Simulation summary

compound; case; functional; result
the gas-phase oxidative addition Rh(acac)(cod) + HI → RhH(acac)(cod)I; acac: acetylacetonate, cod: 1,5-cyclooctadiene; ωB97X-D3(BJ); "I-H distance (broken bond, in the product) 2.79 Å; I-H Mayer bond order (broken bond, in the product) 0.03; Rh-I distance (new bond in the product) 2.61 Å; Rh-I Mayer bond order (new bond in the product) 0.91; Rh-H distance (new bond in the product) 1.52 Å; Rh-H Mayer bond order (new bond in the product) 0.84"
reactant complex of the gas-phase oxidative addition Ir(C2H4)Cp + HI → IrH(C2H4)CpI; in the singlet electronic state; ωB97X-D3(BJ); "I-H distance (bond that the reaction breaks) 1.63 Å; I-H Mayer bond order (bond that the reaction breaks) 0.93; Ir-I distance (bond that the reaction forms) 2.56 Å; Ir-I Mayer bond order (bond that the reaction forms) 0.64; Ir-H distance (bond that the reaction forms) 3.39 Å; Ir-H Mayer bond order (bond that the reaction forms) 0.02"
oxidative addition reaction W(CO)5 + HI → WHI(CO)5 in the gas phase; -; ωB97X-D3(BJ); "I-H distance (broken bond, in the product) 4.28 Å; I-H Mayer bond order (broken bond, in the product) 0.04; W-I distance (new bond in the product) 2.77 Å; W-I Mayer bond order (new bond in the product) 0.83; W-H distance (new bond in the product) 1.72 Å; W-H Mayer bond order (new bond in the product) 0.68"
the reactant complex of the gas-phase oxidative addition Ru(PhEt) + HI → RuH(PhEt)I; "triplet; PhEt: ethylbenzene"; ωB97X-D3(BJ); "I-H distance (bond that the reaction breaks) 1.62 Å; I-H Mayer bond order (bond that the reaction breaks) 0.93; Ru-I distance (bond that the reaction forms) 2.62 Å; Ru-I Mayer bond order (bond that the reaction forms) 0.58; Ru-H distance (bond that the reaction forms) 3.52 Å; Ru-H Mayer bond order (bond that the reaction forms) 0.03"